DFT-PBE run on AgGeAs (P42/mmc, tetragonal) (remark: doubtful) finished: density of states within about 0.2 eV of the Fermi level = 0.252 states/eV per atom
DFT-r2SCAN run on AgCuAl2 (Pmm2, orthorhombic), +4.5% [001] uniaxial strain finished: density of states within about 0.2 eV of the Fermi level = 0.241 states/eV per atom, mean Fermi velocity = 8.683 10⁵ m/s, energy relative to the unstrained cell = 8.193 meV/atom, uniaxial stress, positive in tension = 3.597 GPa
DFT (LDA) run on CdMg (P-6m2, hexagonal), at the lattice parameters of CdZn finished: density of states within about 0.2 eV of the Fermi level = 0.255 states/eV per atom, mean Fermi velocity = 12.34 10⁵ m/s, shear modulus (Hill average) = 39.32 GPa, Young's modulus (Hill average) = 105.2 GPa, elastic constant C11 = 215.0 GPa, elastic constant C12 = 105.1 GPa
RPBE run on BaFe2PbO6 (P4/mmm), -1.6% biaxial strain in the (001) plane finished: density of states within about 0.2 eV of the Fermi level = 0.241 states/eV per atom, spin polarisation near the Fermi level = -11.73 %, largest spin moment on one atom = 2.889 μB
DFT (LDA) run on PtCoB2 (I-4m2), +1.5% biaxial strain in the (001) plane finished: density of states within about 0.2 eV of the Fermi level = 0.263 states/eV per atom
DFT (LDA) run on BaZnGeSb2 (P-6m2, hexagonal) finished: density of states within about 0.2 eV of the Fermi level = 0.450 states/eV per atom
GFN1-xTB (tight binding) run on NbMoS4 (P-6m2, hexagonal) (remark: doubtful: it relaxed to a cell whose proportions differ from the given one's by over 8%) finished: density of states within about 0.2 eV of the Fermi level = 0.742 states/eV per atom
PBE+D3(BJ) run on SnSi3C2Ge2 (Cmm2, orthorhombic), under 7.5 GPa finished: density of states within about 0.2 eV of the Fermi level = 0.198 states/eV per atom